Calculated properties

cubic Mo3Os2SiC (Fd-3m, no. 227), along: 1 0 0 / DFT-PBEsol / ideal tensile strength σ_ideal 34.1 GPa / tensile strain at maximum stress 16 %
WMoO6 (Fm-3m), along: 1 0 0 / DFT-PBEsol / ideal tensile strength σ_ideal 27.7 GPa / tensile strain at maximum stress 12 %